Calculated properties

Formula; Symmetry; Case; Theory; Result
Sn2AuPdLa; P-1; neutral La-on-Pd antisite, 30-atom cell; GGA-PBEsol; electronic DOS in a window of about ±0.4 eV centered on the Fermi energy 0.450 states/eV per atom
RuSc6P2; P31m; Zr substituting for Sc (11-fold site), 1 in 18; GGA-PBEsol; electronic DOS in a window of about ±0.4 eV centered on the Fermi energy 0.964 states/eV per atom
Nb2IrRh; P4/mmm; Ta substituting for Nb, 1 in 16; r²SCAN; electronic DOS in a window of about ±0.4 eV centered on the Fermi energy 0.777 states/eV per atom
NbTa2Si2; P4/mbm; W substituting for Nb, 1 in 6; LDA; electronic DOS in a window of about ±0.4 eV centered on the Fermi energy 0.569 states/eV per atom
PdIr2Zr; P4/mmm; neutral Pd-site vacancy, 32-atom cell; r2SCAN-L; electronic DOS in a window of about ±0.4 eV centered on the Fermi energy 0.769 states/eV per atom
ZrV2Te6; -; sheet; HSE; "electronic DOS in a window of about ±0.4 eV centered on the Fermi energy 0.302 states/eV per atom; spin polarization around the Fermi energy 20.58 %; highest spin magnetic moment among all atomic sites 1.967 μB"
NiAs-type SnIr; P63/mmc; -; AM05; electronic DOS in a window of about ±0.4 eV centered on the Fermi energy 0.430 states/eV per atom
Sc3SiC; Pm-3m; Al substituting for Si, 1 in 7; LDA; electronic DOS in a window of about ±0.4 eV centered on the Fermi energy 0.417 states/eV per atom